At the HISS level, AuInLa3Mg2Pt2 (Amm2, no. 38) shows a density of states within about 0.2 eV of the Fermi level of 0.555 states/eV per atom.
According to DFT-PBEsol, a (11-20)-oriented C4NbSiTa2 surface (P3m1, no. 156) (t_film = 6.6 Å) has a density of states within about 0.2 eV of the Fermi level of 0.409 states/eV per atom.
According to DFT-HSE06, Co3Ga2Ge2 (Immm) has a density of states within about 0.2 eV of the Fermi level of 0.277 states/eV per atom.
At the DFT (LDA) level, the (001) surface of AuHf (P4/nmm) (18.8 Å film) shows a density of states within about 0.2 eV of the Fermi level of 0.600 states/eV per atom.
According to DFT-PBEsol, a (101)-oriented Fe2RhZr3 surface (P4/mmm, no. 123) (t_film = 12.0 Å) has a density of states within about 0.2 eV of the Fermi level of 0.798 states/eV per atom, a spin polarisation near the Fermi level of 21.05 % and a largest spin moment on one atom of 0.620 μB.
At the DFT-PBEsol level, a (11-20)-oriented AlAuTi surface (P-6m2, no. 187) (t_film = 8.7 Å) shows a density of states within about 0.2 eV of the Fermi level of 1.155 states/eV per atom.
According to DFT-HSE06, a (10-10)-oriented Ag2AlY4Zn surface (R-3m, no. 166) (t_film = 5.8 Å) has a density of states within about 0.2 eV of the Fermi level of 0.595 states/eV per atom.
According to vdW-DF, a (10-11)-oriented Ir4Ni surface (R-3m, no. 166) (t_film = 7.0 Å) has a density of states within about 0.2 eV of the Fermi level of 1.472 states/eV per atom.
At the HISS level, a (010) surface slab of BaGa2Si2Sr2 (thickness: approx. 12 Å, indexing: ordered cell, substitution: Ca for outermost Ba) shows a density of states within about 0.2 eV of the Fermi level of 0.348 states/eV per atom.
At the r2SCAN+D3(BJ)-ATM level, a (100)-oriented AgAs2PdSr surface (P4/nmm, no. 129) (t_film = 6.6 Å) shows a density of states within about 0.2 eV of the Fermi level of 0.653 states/eV per atom.
At the DFT-PBEsol level, a (001) surface slab of Al3Ga2Zr (thickness: approx. 12 Å, indexing: ordered cell, substitution: Ge for outermost Al) shows a density of states within about 0.2 eV of the Fermi level of 0.421 states/eV per atom.
According to r2SCAN+SOC, a (110)-oriented RuTa3 surface (Fm-3m, no. 225) (t_film = 4.5 Å) (remark: doubtful) has a density of states within about 0.2 eV of the Fermi level of 0.765 states/eV per atom.